- cubic Zr₄PdPt₃Ge₄ (P-43m, no. 215): DFT (PBEsol) me* 0.92 m_0
- tetragonal CdPb₄Te₅ (I4/mmm, no. 139): DFT (r2SCAN) me* 0.17 m_0